| compound | method | remark | migration barrier of the pair of substitutional Al and a vacancy on Ir sites (along [1-10]) [eV] | migration barrier of the pair of substitutional Al and a vacancy on Ir sites (along [11-4]) [eV] | migration barrier of the Al interstitial or interstitialcy (along [1-10]) [eV] | migration barrier of the Al interstitial or interstitialcy (along [11-4]) [eV] |
|---|---|---|---|---|---|---|
| Al diffusion in the Σ9 symmetric tilt grain boundary of fcc Ir with (221) boundary plane and [1$\bar{1}$0] tilt axis | RPBE | the same calculation in r2SCAN missed its lab check | 1.42 | 1.66 | 0.92 | 3.04 |